Calculated properties

At the r²SCAN level, the (30-31) face of Ni₅Lu (P6/mmm) shows a workfunction of 4.08 eV. At the r2SCAN+rVV10 level, Y₂GeTe₄ (C2/m) shows a D_calc of 5.54 g/cm3, an energy above the lowest-energy combination of other phases of 72 meV per atom and a crystal binding energy relative to isolated atoms of 4.40 eV atom⁻¹. At the r²SCAN level, Sr3PuO6 (R-3) shows a compression modulus of 91 GPa. According to a fit to the RPA's screening (on r2SCAN's bands), Y6UO12 (R-3) has a reciprocal screening length of 1.41 Å⁻¹.